Simulation summary

[DFT (r2SCAN)] amorphous InGaZnO4 (cooled at 270 K/ps), O atom (bonded to 1 In and 2 Ga at 1.80 to 2.24 Å), defect-free, quenched sample 2 (remark: such values missed their lab check; a learned potential made the glass): ¹⁷O C_Q = 5.16 MHz, EFG tensor asymmetry = 0.69